Simulation summary

orthorhombic AgCu$_3$Ge$_4$Zr$_2$ in #21 | r2SCAN meta-GGA | ΔH$_f$: -0.24 eV atom⁻¹
cubic perovskite CsCdF3 in Pm-3m | r²SCAN+rVV10 | ΔH$_f$: -2.78 eV atom⁻¹
monoclinic GeSc$_4$Se$_3$ in #13 | DFT (PBEsol) | ΔH$_f$: -1.53 eV atom⁻¹
TaNb5C3Te6 in Cm | r2SCAN meta-GGA (remark: doubtful: it includes the strain energy of another functional's geometry) | ΔH$_f$: -0.60 eV atom⁻¹
PbBiAsSe5 in P-1 | r²SCAN+rVV10 (remark: doubtful: it includes the strain energy of another functional's geometry) | ΔH$_f$: -0.27 eV atom⁻¹
LaAgAuGa2 in P4/nmm | DFT (PBEsol) | ΔH$_f$: -0.55 eV atom⁻¹
TaHfW4 in C2/m | r2SCAN meta-GGA | ΔH$_f$: -0.04 eV atom⁻¹
tetragonal PbSe$_4$Zn$_2$ in #82 | OFR2 (remark: doubtful: it includes the strain energy of another functional's geometry) | ΔH$_f$: -0.46 eV atom⁻¹
orthorhombic MgS$_4$TeZn$_4$ in #44 | DFT-LDA (remark: doubtful: it includes the strain energy of another functional's geometry) | ΔH$_f$: -0.82 eV atom⁻¹
orthorhombic CoNiPtSi₃ in Pmm2 | mBEEF | ΔH$_f$: -0.30 eV atom⁻¹
orthorhombic STi$_2$Zr in #63 | optB88-vdW (remark: doubtful: it includes the strain energy of another functional's geometry) | ΔH$_f$: -0.96 eV atom⁻¹
monoclinic C$_4$Cl$_6$ in #12 | PBEsol+D3(BJ) (remark: doubtful: it includes the strain energy of another functional's geometry) | ΔH$_f$: 0.09 eV atom⁻¹
triclinic Al$_5$Co$_2$Ir$_2$Ni in #2 | r2SCAN meta-GGA | ΔH$_f$: -0.75 eV atom⁻¹
tetragonal CCoFe$_2$Lu in #123 | DFT (PBEsol) | ΔH$_f$: -0.20 eV atom⁻¹
tetragonal Fe$_6$GeZn in #123 | DFT (PBEsol) | ΔH$_f$: -0.07 eV atom⁻¹
monoclinic Cd$_3$S$_2$Te$_2$Zn in #6 | r2SCAN meta-GGA | ΔH$_f$: -0.66 eV atom⁻¹
triclinic Ni$_2$PdPtSi$_4$ in #1, ordered P1 structure with 33% unlike-atom pairs | r2SCAN meta-GGA | ΔH$_f$: -0.53 eV atom⁻¹
Fe12Mn3Ni in Pm-3m | HSE06 hybrid DFT (remark: doubtful: it includes the strain energy of another functional's geometry) | ΔH$_f$: 0.08 eV atom⁻¹
antiperovskite Lu3AlC in Pm-3m | DFT (PBEsol) | ΔH$_f$: -0.48 eV atom⁻¹
cubic AlIr$_2$Zn in #221 | GAM | ΔH$_f$: -0.60 eV atom⁻¹
trigonal S$_2$Se$_5$TeZr$_4$ in #156 | r²SCAN+rVV10 (remark: doubtful: it includes the strain energy of another functional's geometry) | ΔH$_f$: -1.57 eV atom⁻¹
trigonal CoNiRuSi$_6$ in #156 | HSE06 hybrid DFT (remark: doubtful: it includes the strain energy of another functional's geometry) | ΔH$_f$: -0.37 eV atom⁻¹
LiAg2TlSe2 in P-3m1 | GAM | ΔH$_f$: -0.28 eV atom⁻¹
YPdSi in P63/mmc | DFT-LDA | ΔH$_f$: -1.00 eV atom⁻¹